Computed values

tetragonal YAg₂Al₂ [P4/nmm, #129], (110)-oriented surface, 8.5 Å thick film
functional: r²SCAN
avg. NN distance rNN: 2.686 angstrom
geometric slab thickness excluding atomic radii: 6.880 angstrom
closest atom–atom distance: 2.479 angstrom

trigonal RaCa₂As₂ [P3̄m1, #164]
functional: MVS
electron effective mass: 0.57 m_e